crystal	case	method	remark	reaction energy relative to isolated adsorbed species, without coadsorbate interactions [eV]
dissociation of Rh(cyclo[C(CHCH3)CHCHCHCH])(CHD)* into Rh(CHD)* and cyclo[C(CHCH3)CHCHCHCH]* on the Rh(100) surface	chd: 1,3-cyclohexadiene	RPBE//rev-vdW-DF2	this method puts whole depositions too far uphill; a bond is so stretched that an adsorbate may be little more than its pieces; an adsorbate's ring lies on the surface, and has nearly left its metal	-0.35